First-principles data

With HISS, we obtain for Ra2ZnWO6 in Fm-3m an effective mass of electrons of 1.28 m₀. Calculations on CuKCs₄O₂Te in P4/mmm with DFT (PBEsol) yield an effective mass of electrons of 0.42 m₀. Calculations on HgLiRbSe₂ in I4̄m2 with DFT (LDA) yield an effective mass of electrons of 0.10 m₀. Calculations on BaSrTa4O12 in P2/m with SOGGA yield an effective mass of electrons of 1.21 m₀. With DFT (PBEsol), we obtain for SrRbH₂F in P4/mmm an effective mass of electrons of 0.47 m₀. With MN15-L, we obtain for ordered AgGe₀.₅Si₀.₅Se₂ in Fmm2 an effective mass of electrons of 0.34 m₀. Calculations on Be₃HgSTe₃ in Amm2 with r²SCAN+rVV10 yield an effective mass of electrons of 0.15 m₀. Calculations on ordered RbHgTe₀.₅Se₀.₅ in C2/m with DFT (r2SCAN) yield an effective mass of electrons of 0.36 m₀. With N12-SX, we obtain for ordered Mg₀.₅Hg₀.₅Se₀.₇₅Te₀.₂₅ in P3m1 an effective mass of electrons of 0.09 m₀. Calculations on ordered Mg₀.₂₅Cd₀.₇₅S₀.₂₅Te₀.₇₅ in Pm with DFT (r2SCAN) yield an effective mass of electrons of 0.15 m₀. Calculations on Pb2SnBr6 in R-3m with mTASK yield an effective mass of electrons of 0.67 m₀. With DFT (r2SCAN), we obtain for B2NP in Pmn21 an effective mass of electrons of 0.61 m₀. Calculations on ZnLiCsSe₂ in I4̄m2 with HLE17 yield an effective mass of electrons of 0.28 m₀. With hybrid DFT (HSE06), we obtain for Cd5S2SeTe2 in I-4m2 an effective mass of electrons of 0.12 m₀. With r²SCAN+rVV10, we obtain for InScKCsCl₆ in R3 (remark: doubtful) an effective mass of electrons of 1.73 m₀. Calculations on Mg2CdHg4Se7 in R3m with mTASK yield an effective mass of electrons of 0.09 m₀.